Calculated properties

At the PET-OMAD-S (machine-learned potential) level, CaPtGa₂(001) surface in No. 63 (6.9 Å film) shows a surface energy per unit area of 1.1 J/m². According to r²SCAN+D3(BJ)-ATM, Zn₂NI(100) surface in No. 62 (9.5 Å film) has a CBM depth below vacuum of 4.2 eV. According to DFT (r2SCAN), TaW₂Mo₄ in No. 107 has a length of lattice vector a of 3.171 Å, a unit cell dimension c of 22.28 Å, a mass density of 13.82 g/cm3, a nearest-neighbor distance averaged over all atoms of 2.728 Å and a closest atom–atom distance of 2.719 Å. According to DFT-PBEsol, the (101) surface of Rh5Ni4 in I4/mmm (6.6 Å film) has a work function Φ of 5.0 eV. At the hybrid DFT (HSE06) level, Co substituting for Fe in V3Fe in Pm-3n (1 in 8) shows a substitutional energy of -1.0 eV. According to hybrid DFT (HSE06), CaAu₄P₂ in No. 136 has a calculated band gap of 0.0 eV. At the DFT-PBEsol level, Ag₄Al₃ in No. 1 shows an electronic DOS in a window of about ±0.4 eV centered on the Fermi energy of 0.302 states/eV per atom. At the DFT-PBEsol level, YSc₂Sb₃ in No. 139 shows a formation energy per atom of -1.0 eV/atom. At the PET-OMat-S (machine-learned potential) level, a neutral Li interstitial in KTaO3 in R-3 (40-atom cell, from the pure elements) shows an E_f of -0.8 eV. According to r²SCAN+D3(BJ), a sheet of HBiSe₂O₆ in No. 36 (1 layer) (remark: doubtful) has a CBM depth below vacuum of 2.4 eV. At the DFT (LDA) level, a neutral Ga-site vacancy (V_{Ga}) (site 1 of 6) in InGa₆Sb₇ in No. 1 (28-atom cell, from the pure elements) (remark: doubtful: it includes the strain energy of another functional's geometry) shows an E_f of 2.3 eV. According to WC, Ag₂Cr₂SiS₆ in No. 12 (remark: not the ground state; doubtful: the gap is so narrow that the bands may be inverted) has a direction-averaged hole mass m_h (harmonic mean) of 1.563 m₀.